{"formula": "aqueous [Sr(OH)2(H2O)5]", "case": "pentagonal bipyramidal, singlet", "xc": "B3LYP-D4/C-PCM with 12 explicit outer waters", "average strontium–hydroxide bond distance [angstrom]": 2.490, "d_avg(Sr–OH₂) [angstrom]": 2.696, "number of H-bonds donated by the solute to the outer waters": 9, "nHB accepted from outer-shell waters": 7}